According to r2SCAN, a neutral Nb-site vacancy ($\mathrm{V_{Nb}}$) in HfTa$_2$Nb$_2$W$_{12}$Os$_2$ in C2/m, monoclinic (Nb-rich) has a formation energy of 4.10 eV. At the r2SCAN+rVV10 level, a neutral Sb-site vacancy ($\mathrm{V_{Sb}}$) in LiSbTe$_2$ in R$\bar{3}$m, rhombohedral (Sb-rich) shows a formation energy of 1.23 eV. At the r2SCAN+U level, a neutral O-site vacancy ($\mathrm{V_{O}}$) in Li$_6$MnO$_4$ in P4$_2$/nmc, tetragonal (O-rich) shows a formation energy of 6.32 eV. According to r2SCAN+U, a neutral O-site vacancy ($\mathrm{V_{O}}$) in K$_3$Li$_6$BaMn$_2$O$_8$ in C2/c, monoclinic (O-rich) has a formation energy of 4.89 eV. According to r2SCAN, a neutral O-site vacancy ($\mathrm{V_{O}}$) in ScIn(BO$_3$)$_2$ in R$\bar{3}$, rhombohedral (O-rich) has a formation energy of 6.11 eV. At the r2SCAN level, a neutral Bi-site vacancy ($\mathrm{V_{Bi}}$) in BGO (Bi$_4$Ge$_3$O$_{12}$) (Bi-rich) shows a formation energy of 8.00 eV. According to r2SCAN+rVV10, a neutral Te vacancy in Sr2MgCdSb2Te in R3m (Te-rich) has a formation energy of 4.62 eV. At the r2SCAN level, a neutral N-site vacancy ($\mathrm{V_{N}}$) in ScRe$_3$N$_6$ in P6$_3$22, hexagonal (N-rich) shows a formation energy of 2.01 eV.